Simulation summary

With harmonic transition-state theory on optB88-vdW//rev-vdW-DF2, we obtain for the elementary step CHC(O)CHCO* + * → CC(O)CHCO* + H* on Ru(101̄1) (remark: the same calculation in rev-vdW-DF2 missed its lab check on barriers) a log10 of the forward rate constant in s⁻¹ (200 °C) of 8.2, a log10 of the forward rate constant in s⁻¹ (300 °C) of 9.1, a log10 of the forward rate constant in s⁻¹ (400 °C) of 9.8 and a log10 of the backward rate constant in s⁻¹ (300 °C, per site at unit coverages) of 5.7.
Calculations on the reaction CH3CH(CH3)O* → CH3C(CH3)O* + H* on Mo(110) with harmonic transition-state theory on r2SCAN+rVV10//rev-vdW-DF2 (remark: the same calculation in rev-vdW-DF2 missed its lab check on barriers) yield a log10 of the forward rate constant in s⁻¹ (200 °C) of 5.6, a log10 of the forward rate constant in s⁻¹ (300 °C) of 6.9, a log10 of the forward rate constant in s⁻¹ (400 °C) of 7.8 and a log10 of the backward rate constant in s⁻¹ (300 °C, per site at unit coverages) of 5.5.